Simulation summary

Al1 Au1 In2 P2 Sb2 [P1, #1], constrained to the In2GaAlSb2P2 lattice
functional: PBEsol
electronic DOS in a window of about ±0.2 eV centered on the Fermi energy: 0.556 states/eV per atom

potassium silver thorium sulfide K<sub>2</sub>Ag<sub>2</sub>ThS<sub>4</sub> [C2/m, #12], uniaxial [100] strain of -0.8%
functional: SevenNet-0 (machine-learned potential)
frequency of the lowest Γ-point optical mode (negative values denote imaginary frequencies): 51.02 cm⁻¹

yttrium copper silicide YCu<sub>2</sub>Si<sub>2</sub> [I4/mmm, #139]
functional: r2SCAN+rVV10
electronic DOS in a window of about ±0.2 eV centered on the Fermi energy: 0.222 states/eV per atom

Al<sub>6</sub>P<sub>3</sub>AsSb<sub>2</sub> [P3m1, #156]
functional: revTPSS
remark: doubtful
electron band mass: 0.24 m0

intermetallic BaSrCuAg [F-43m, #216]
functional: r²SCAN
resistivity ρ at 300 K: 30.8 uOhm cm

intermetallic TaW<sub>2</sub>Mo [F-43m, #216]
functional: LDA
V/N: 15.6 Å³/atom

SrRuIrSe6 [P312]
functional: WC
electronic DOS in a window of about ±0.2 eV centered on the Fermi energy: 0.457 states/eV per atom

copper mercury lead selenide Cu<sub>2</sub>HgPbSe<sub>4</sub> [I-42m, #121]
functional: LDA
electronic DOS in a window of about ±0.2 eV centered on the Fermi energy: 0.213 states/eV per atom